DFT results

| Formula | Space group | System | Method | Remark | all-valley density-of-states mass m_DOS at 300 K [m₀] | 300 K effective density of states of the band [×10¹⁹ per cm³] | Modeled Seebeck coefficient at a carrier concentration of 1 × 10¹⁸ cm⁻³ and 300 K [μV K⁻¹] | Modeled maximum power factor at 300 K [μW/(cm K²)] | High-frequency dielectric constant | εs |
|---|---|---|---|---|---|---|---|---|---|---|
| ordered Ga0.5Al0.5N | Pmc21 | mobile electrons | PBEsol on HSE06 bands | - | 0.26 | 0.34 | -290 | 16 | 4.60 | 8.8 |
| β-beryllium oxide | - | positive charge carriers (holes) | PBEsol on HSE06 bands+SOC | The power factor isn't converged with the carriers' mesh of wavevectors | 3.6 | 17 | 580 | 45 | 2.80 | 6.8 |